NdCuO3 in R-3c | r²SCAN (remark: 4f levels left out) | calculated electronic band gap: 0.56 eV